Computed values

With GGA-PBEsol, we obtain for CV2 (space group P-3m1) (shear strain of +5.4% between the [0001] and [1-100] directions) a N(E) within ~0.2 eV of E_F of 0.546 states/eV per atom, an average band velocity magnitude at E_F of 2.735 10⁵ m/s, an elastic strain energy of 0.742 meV atom⁻¹ and a stress in shear of 0.062 GPa.

Calculations on SnCu2S3 (space group Imm2) ((001)-plane biaxial strain: -2%) with r2SCAN-L yield a N(E) within ~0.2 eV of E_F of 0.048 states/eV per atom.